Calculated properties

crystal, symmetry, case, method, remark, result
ZnIn3AsTe4, P1, P1 order with 44% unlike pairs, DFT-r2SCAN, -, E_f -0.47 eV/atom
CdHg2Te3, Cmc21, -, DFT-PBEsol, -, E_f -0.21 eV/atom
MoAlF6, Fm-3m, -, DFT-PBEsol, doubtful, conduction-band effective mass 4.71 m_e
La4Ni3PdO10, P-1, -, DFT-r2SCAN, -, E_f -2.48 eV/atom
NiAg3Al3, R3m, -, PBEsol+DMFT, -, largest long-lived d-shell local moment in the paramagnetic state 0.086 μB; largest unscreened (instantaneous) d-shell local moment 0.948 μB; quasi-particle mass in units of the bare band mass 1.155
Mg5HgS4Se2, P3m1, -, DFT-HSE06, -, theoretical minimum direct band gap 2.263 eV; median energy of optical transitions 7.523 eV
Sr3ScPt4, P4/mmm, -, DFT-PBEsol, -, crystal density 10.33 g/cm^3; mean nearest-neighbour distance 2.980 Å; lattice parameter along the a axis 3.457 Å; cell length c 14.63 Å; average distance from the Sr site to its 14 nearest neighbors 3.308 Å
C10H14N4NiO10, P-1, -, rVV10, doubtful, conduction-band effective mass 6.13 m_e
CrPt6Cu, Fm-3m, -, DFT-PBEsol, -, bulk modulus K 262 GPa
CaAg2SnS4, I222, -, DFT-PBEsol, -, atomic volume 22.5 Å3/atom
VMnCoPt, Pmmm, -, SevenNet-0 (machine-learned potential), doubtful: it relaxed to a cell whose proportions differ from the given one's by over 8%, softest optical mode frequency at q = 0 (negative if unstable) -96.87 cm^-1
TaHf2SSe5, Cm, -, MS-PBEl, -, density of states within about 0.2 eV of the Fermi energy 0.320 states/eV per atom
Sn2SSe, -, sheet, DFT (LDA), -, conduction band minimum below the vacuum level 3.63 eV
La3Pd4Zn4, Immm, -, DFT-r2SCAN, -, bulk modulus K 86 GPa
CoNb2O6, P42/mnm, -, GW (G0W0 from r2SCAN), -, theoretical Eg 2.00 eV
MgRePd6, I4mm, -, PET-OMat-S (machine-learned potential), without LO-TO splitting, highest-frequency Γ mode without LO–TO splitting 241 cm^-1